Calculated properties

1. beta-B3Si: r2SCAN+rVV10 density 2.47 g/cm³, energy above competing phases -43 meV/atom, cohesive energy 5.97 eV/atom [lab value: density = 2.52 g/cm³ (orthorhombic)]
2. trigonal Al2CuRh3(11-20) (space group P-3m1, trigonal): r²SCAN adsorption energy of whole H2O in r2SCAN -0.45 eV